Calculated properties

## Al(CH<sub>3</sub>CH(CH<sub>2</sub>)CH<sub>3</sub>)Cl<sub>2</sub> adsorbed on Al/Rh-terminated RhAl(110)
rev-vdW-DF2 results
shortest bond from adsorbate Al to surface Rh: 2.45 Å
shortest bond from adsorbate Al to surface Al: 2.98 Å
shortest bond from adsorbate Cl to surface Al: 2.47 Å
shortest bond from adsorbate Cl to surface Rh: 2.60 Å
Al-C bond length within the adsorbate: 1.98 Å
C-C bond length within the adsorbate: 1.53 Å